compound & space group & system & functional & result \\
\hline
Bi2 Ca1 Pd4(100) surface & P4₂/mnm, No. 136 & 12.0 Å thick layer & TM & work function 3.55 eV \\
Al1 Ga6 Y1 & P4/mmm, No. 123 & V_Al⁰ center, 64-atom host supercell, chemical potentials taken from the elemental phases & PET-OMAD-S (machine-learned potential) & formation energy 0.13 eV \\
Al4 As1 Ga1 Sb4 & R3m, No. 160 & - & r²SCAN & lattice constant a 4.303 Å; lattice constant c 52.64 Å \\
Sn1 Zr8 & - & (110) film, ~14 Å thick ({100} of the parent cubic lattice), outermost Zr replaced by Hf & HSE06 & density of states within about 0.2 eV of the Fermi level 1.260 states/eV per atom \\